DFT results

r²SCAN run on Rb2RuI6 (Fm-3m), (111) surface, 19.1 Å film finished: ⟨d_NN⟩ = 2.981 Å, distance between the top and bottom atomic planes of the slab = 16.30 Å, separation of the closest pair of atoms = 2.702 Å
r²SCAN run on hexagonal PdPtSn (P-62m), Ga_Pt center, 1 of 9 replaced finished: lattice constant a = 7.481 Å, lattice constant c = 3.247 Å, mean dopant-site bond length (CN = 12) = 2.873 Å, per-atom volume change ΔV/V_0 = 0.348 %
N12 run on orthorhombic Mn13Fe3 (Amm2), Zn_Fe center (next to 2 Fe and 10 Mn), 1 of 6 replaced finished: DOS near E_F (about ±0.4 eV) = 1.734 states/eV per atom, near-E_F spin polarization = -2.97 %, total magnetic moment per cell = 100.4 Bohr magnetons, max. atomic spin moment m_s = 3.313 Bohr magnetons
r²SCAN run on monoclinic SrPt3P (Pm), neutral Sr_Pt center (12-fold site), supercell size: 30 atoms (remark: doubtful: a label or description may not fit the structure that was computed) finished: average outward breathing displacement of the defect's nearest neighbours = 0.264 Å
PBEsol run on monoclinic indium(III) telluride (In2Te3) (Cm), S_Te center (3-fold site), 1 of 21 replaced finished: calculated E_LUMO − E_HOMO = 0.056 eV
PBEsol run on A15 V3Ge, Re_V center, 1 of 24 replaced finished: energy of substitution = -0.31 eV
HSE06 run on V2MoMn, (110) film, about 8 Å thick finished: calculated E_gap = 0.00 eV
HSE06 run on triclinic Ti6CN2O3 (P-1) finished: DOS near E_F (about ±0.4 eV) = 0.323 states/eV per atom
AM05 run on (110)-oriented tetragonal Mg4ZrAg5 surface (P4/mmm), 8.9 Å thin film finished: E_vac − E_F = 3.52 eV
OFR2 run on cubic IrRhZnSi (F-43m) finished: DOS near E_F (about ±0.4 eV) = 0.462 states/eV per atom
WC run on Fe4PtNi, (110) thin film, slab thickness of about 8 Å, surface indexed in the ordered cell finished: calculated E_gap = 0.00 eV
PET-OMat-S (machine-learned potential) run on tetragonal Ba2Au (I41/amd), Ni_Au center, 1 of 8 replaced finished: energy of substitution = 1.72 eV